stannous selenide, free-standing 2D crystal
functional: DFT-PBE
ionization potential: 4.3 eV

Bi3SbTe6, free-standing 2D crystal, +2.4% biaxial strain in its plane
functional: DFT-PBEsol
ionization potential: 5.4 eV

ordered Sb2Se1.5Te1.5, free-standing 2D crystal, +0.75% uniaxial strain along a shortest lattice vector
functional: LAK
ionization potential: 5.2 eV

VCrCl6, sheet, +1% uniaxial strain in its plane, at right angles to a shortest lattice vector
functional: DFT (r2SCAN)
ionization potential: 6.6 eV

vanadium(III) oxide bromide, free-standing 2D crystal
functional: DFT (r2SCAN)
ionization potential: 5.6 eV

GST-124, free-standing 2D crystal
functional: WC
remark: doubtful
ionization potential: 4.6 eV

TaReS2Se2, free-standing 2D crystal
functional: DFT-PBEsol
ionization potential: 5.5 eV

WTe2, sheet, +1.5% biaxial strain in its plane
functional: DFT (LDA)
ionization potential: 4.9 eV